First-principles data

| formula | space group | method | remark | result | measured |
|---|---|---|---|---|---|
| HfOHI | R-3m, no. 166 | rVV10 | - | directionally averaged hole effective mass (harmonic mean) 0.513 m_e; polycrystalline shear modulus in the Voigt-Reuss-Hill approximation 25.10 GPa; VRH-averaged elastic modulus E 65.33 GPa; elastic constant C<sub>11</sub> 155.1 GPa; elastic constant C<sub>12</sub> 61.22 GPa | - |
| InGa2Al2As5 | I-4m2 | TASK | - | directionally averaged hole effective mass (harmonic mean) 0.230 m_e | - |
| CsTlSe | P4/nmm | DFT (r2SCAN) | doubtful | directionally averaged hole effective mass (harmonic mean) 1.453 m_e | - |
| AgAlSnTe<sub>2</sub>S<sub>2</sub> | C2, no. 5 | DFT (r2SCAN) | - | directionally averaged hole effective mass (harmonic mean) 0.767 m_e; maximum zone-centre phonon frequency ω<sub>max</sub> of the modelled cell 437.2 cm-1; formation energy referenced to the I-4 phases of AgAlSnTe<sub>4</sub> and AgAlSnS<sub>4</sub> 19.87 meV per atom | - |
| Ba<sub>2</sub>GeI<sub>6</sub> | R-3m, no. 166 | r²SCAN+D3(BJ) | - | directionally averaged hole effective mass (harmonic mean) 1.302 m_e | - |
| Fr<sub>2</sub>KH<sub>3</sub> | I4/mmm, no. 139 | DFT (r2SCAN) | - | directionally averaged hole effective mass (harmonic mean) 0.763 m_e | - |
| KRhSSe | R3m, no. 160 | DFT (PBEsol) | - | directionally averaged hole effective mass (harmonic mean) 1.320 m_e; polycrystalline shear modulus in the Voigt-Reuss-Hill approximation 31.32 GPa; VRH-averaged elastic modulus E 80.72 GPa; elastic constant C<sub>11</sub> 125.5 GPa; elastic constant C<sub>12</sub> 49.87 GPa | - |
| Y<sub>2</sub>HfTiN<sub>2</sub>O<sub>4</sub> | C2, no. 5 | mBEEF | - | directionally averaged hole effective mass (harmonic mean) 1.122 m_e | - |
| PbB<sub>2</sub>HfO<sub>6</sub> | R-3, no. 148 | DFT (LDA) | - | directionally averaged hole effective mass (harmonic mean) 1.488 m_e | - |
| CsKS | P4<sub>2</sub>/mmc, no. 131 | DFT (r2SCAN) | - | directionally averaged hole effective mass (harmonic mean) 2.034 m_e | - |
| Cs2ScInBr6 | R-3 | DFT (PBEsol) | doubtful | directionally averaged hole effective mass (harmonic mean) 0.636 m_e | - |
| CrSbF<sub>6</sub> | R-3, no. 148 | TM | - | directionally averaged hole effective mass (harmonic mean) 3.089 m_e; largest on-site spin moment 2.800 μB | - |
| Cd4BeS4Se | R3m | SG4 | - | directionally averaged hole effective mass (harmonic mean) 0.351 m_e | - |
| Li<sub>2</sub>CaOSe | P4/mmm, no. 123 | DFT (LDA) | - | directionally averaged hole effective mass (harmonic mean) 0.632 m_e | - |
| Sn<sub>2</sub>Zn<sub>2</sub>Se<sub>3</sub>Te | C2, no. 5 | DFT (r2SCAN) | doubtful: it relaxed to a cell whose proportions differ from the given one's by over 8% | directionally averaged hole effective mass (harmonic mean) 0.443 m_e; polycrystalline shear modulus in the Voigt-Reuss-Hill approximation 13.95 GPa; VRH-averaged elastic modulus E 35.96 GPa; Poisson's ratio (Voigt–Reuss–Hill average) 0.289; polycrystalline P-wave velocity 2.932 km s⁻¹ | - |
| AcRhH<sub>6</sub> | R-3m, no. 166 | PBEsol+SOC | - | directionally averaged hole effective mass (harmonic mean) 0.448 m_e | - |
| Pb<sub>2</sub>Se<sub>3</sub>S | Pm, no. 6 | SG4 | - | directionally averaged hole effective mass (harmonic mean) 0.405 m_e; maximum zone-centre phonon frequency ω<sub>max</sub> of the modelled cell 359.5 cm-1 | - |
| LuSc2AlO6 | R3 | WC | - | directionally averaged hole effective mass (harmonic mean) 1.955 m_e | - |
| CdInGaSiO<sub>6</sub> | R3, no. 146 | DFT (r2SCAN) | doubtful | directionally averaged hole effective mass (harmonic mean) 2.235 m_e | - |
| CaPb2SnTe4 | P4/mmm | r²SCAN+rVV10 | - | directionally averaged hole effective mass (harmonic mean) 0.135 m_e | - |
| ZnSnF6 | P312 | DFT (PBEsol) | doubtful: two programs disagree under PBEsol | directionally averaged hole effective mass (harmonic mean) 2.401 m_e | - |
| Hf<sub>2</sub>SnZrSe<sub>8</sub> | P3m1, no. 156 | MS1 | - | directionally averaged hole effective mass (harmonic mean) 0.602 m_e | - |
| CuAu-ordered copper indium sulfide | - | TASK | - | directionally averaged hole effective mass (harmonic mean) 0.410 m_e | CuInS2 (roquesite, I-42d): hole mass 1.3 m_e (Hall effect) |
| Cd<sub>3</sub>Zn<sub>2</sub>Se<sub>4</sub>Te | Cm, no. 8 | DFT (r2SCAN) | - | directionally averaged hole effective mass (harmonic mean) 0.258 m_e; maximum zone-centre phonon frequency ω<sub>max</sub> of the modelled cell 210.9 cm-1 | - |